| compound | case | theory | remark | energy of the transition state relative to the gas-phase reactant [eV] |
|---|---|---|---|---|
| N2H4* → 2 NH2* on C6H6-precovered Mo(110) (1.1 C6H6/nm²) | A = 1.75 nm² | RPBE//rev-vdW-DF2 | any barrier to entering the layer is left out | -0.27 |
| reaction Ni(iPr-amd)2* → Ni(iPr-amd)* + iPr-amd* on Al/Ni-terminated NiAl(110) precovered with 12.2 Al per nm² | 1.64 nm² cell, iPr-amd: N,N'-diisopropylacetamidinate | rev-vdW-DF2 | this method missed its lab check on clean surfaces' barriers; the saddle has no imaginary mode on a rigid slab; the surface itself rearranges | -3.25 |